Crystal; Space group; Method; Remark; Result
Na2LaInCl6; R3; r²SCAN+rVV10; -; calculated Eg (direct) 3.52 eV
RbTl₂NpCl₆; R3, No. 146; r²SCAN+rVV10; -; "calculated Eg (direct) 1.92 eV; calculated band gap in the presence of spin-orbit coupling 1.79 eV"
HoBi₂O₄I; P4/mmm, No. 123; HSE06; 4f levels left out; calculated Eg (direct) 2.70 eV
CdSnTeO6; P321; r²SCAN; -; "calculated Eg (direct) 1.93 eV; calculated band gap in the presence of spin-orbit coupling 1.94 eV"
C₁₈H₁₈Eu₂N₂O₂₂; P1̄, No. 2; HSE06; -; calculated Eg (direct) 2.82 eV
Ra(OH)Br·2H₂O; P4/nmm, No. 129; HSE06; -; "calculated Eg (direct) 6.18 eV; calculated band gap in the presence of spin-orbit coupling 5.95 eV; calculated spin-orbit-corrected direct band-gap energy 5.95 eV"
RbNpH₂Br₈; P1̄, No. 2; HSE06; -; calculated Eg (direct) 1.92 eV
Rb6CaBr8; R-3; r²SCAN+rVV10; -; calculated Eg (direct) 4.72 eV
AgCmTe2; P-421m; HSE06; -; "calculated Eg (direct) 1.57 eV; calculated band gap in the presence of spin-orbit coupling 1.45 eV"
CuGa₅Se₈; P4̄2m, No. 111; HSE06; -; "calculated Eg (direct) 1.57 eV; calculated band gap in the presence of spin-orbit coupling 1.46 eV"
CuAlTeO₆; P4₂nm, No. 102; HSE06; -; "calculated Eg (direct) 2.34 eV; calculated band gap in the presence of spin-orbit coupling 2.20 eV"
NaLiUF₆; P4₂nm, No. 102; HSE06; -; calculated Eg (direct) 3.66 eV